Computed values

Task: estimate the GLLB-SC result for rhombohedral magnesium cyanamide (R-3m) (under biaxial strain of +1.2% in the (0001) plane).
Answer: reciprocal of the direction-averaged inverse hole effective mass 1.365 m_0

Measurements on unstrained ScAl3 (Pm-3m) find a density of 3.032 g/cm³ (X-ray density).
Q: What does PBEsol give for L12 scandium trialuminide (under biaxial strain of -1.5% in the (110) plane)?
A: The ρ_calc is 3.167 g/cm3, the mean nearest-neighbour distance is 2.836 Å, the shortest Al nearest-neighbour distance is 2.836 Å, the d_max from Al to its first coordination shell is 2.902 Å and the (110) out-of-plane strain is 0.790 %.